tetragonal BiSeO in No. 139 was studied in SCAN, where its electron effective mass m* equals 0.27 m_e. rhombohedral SnCoCl6 in No. 148 was studied in DFT-HSE06, where its electron effective mass m* equals 0.75 m_e. Within GFN1-xTB (tight binding), Mo4S7Se in Cm (remark: doubtful: it relaxed to a cell whose proportions differ from the given one's by over 8%) is found to have an electron effective mass m* of 0.81 m_e. triclinic Sn2Cu4S2TeSe3 in No. 1 was studied in DFT-HSE06, where its electron effective mass m* equals 0.09 m_e.